Calculated properties

Formula	Symmetry	System	Functional	Remark	Surface energy γ [J/m²]
(100)-oriented Ti5ZnGa2 surface	I4/mmm	9.9 Å film	r2SCAN	-	1.81
(11-20)-oriented SrAlSiH surface	P3m1	12.6 Å film	HSEsol	doubtful: it includes the strain energy of another functional's geometry	1.06
(11-20)-oriented Sc2N surface	P63mc	6.4 Å film	r2SCAN	doubtful: the cells may differ in a second way, such as a distortion that only some of them made, so their differences needn't come from the stated change	1.72
(110)-oriented BaSn2Te3 surface	Pmc21	8.2 Å film	BEEF-vdW	doubtful: it includes the strain energy of another functional's geometry	0.30
(10-10)-oriented ScNi3Ga2 surface	P63/mmc	10.5 Å film	r2SCAN+rVV10	-	2.29
(010)-oriented Na5InO4 surface	Pmmn	11.4 Å film	r2SCAN+rVV10	doubtful: it includes the strain energy of another functional's geometry	0.88
(110)-oriented Pd3AuZn4 surface	P4/mmm	6.1 Å film	r2SCAN	-	1.30
(010)-oriented CaMgF4 surface	C2/c	10.8 Å film	r2SCAN	-	0.62
(010)-oriented Ge3SiC surface	Cm	7.3 Å film	optB88-vdW	doubtful: it includes the strain energy of another functional's geometry	1.08
(101)-oriented RuNi2Al3 surface	P4/mmm	8.4 Å film	r2SCAN	-	2.60
dihafnium sulfide (Hf2S)	P63/mmc	(10-11) slab, 8.4 Å film	PET-OMat-S (machine-learned potential)	-	1.63
(110)-oriented MoCu5 surface	P4/mmm	9.0 Å film	PBEsol	-	2.13